Computed values

originally adsorbate-free amorphous Al2O3 following an uptake of 7.2 HF per nm², reaction HF(g) → HF(surface, split or whole), periodic surface cell, 1.11 nm² in area by rev-vdW-DF2//r²SCAN+rVV10 (remark: not checked against measurements; a rebuilt layer, which a real surface needn't reach; one patch of a glass that a learned potential made) => average reaction energy from zero to this coverage -1.54 eV, average ΔE of reaction over the coverage range from 5.4 per nm² to the present coverage -1.20 eV
previously adsorbate-free (100) face of MgO loaded with 0.7 HBr per square nanometer, reaction HBr(g) → HBr(surface, split or whole), periodic surface cell, 1.41 nm² in area by RPBE//r²SCAN+rVV10 (remark: not checked against measurements) => average reaction energy from zero to this coverage -0.92 eV